DFT results

With transition-state theory on optB88-vdW//r2SCAN+rVV10 (no better than guessing on published processes), we obtain for the initial uptake of dichlorobis(cyclopentadienyl)hafnium after the inhibitor acetic acid (100 Pa; a full layer wherever it stays) on clean Cu(111) surface versus an a-SiO2 surface with 4.1 OH groups per nm² (at 10 Pa precursor) (remark: r2SCAN+rVV10 missed its lab check on sticking probabilities; first steps on ideal surfaces, not a film's selectivity; one patch of a glass that a learned potential made; the limits are for a further step that takes 1 s or no time; the reference surface relaxed to a lower form; the slab has a lower form; this approach missed its lab check on selectivity; uptake on Cu(111) is rough; uptake on SiO2 is rough) a lower estimate of log10 of the relative uptake rate, Cu(111) vs. SiO2, at T = 150 °C of -2.3 and an upper limit of log10 of the uptake rate on Cu(111) over that on SiO2 at 150 °C of 14.5.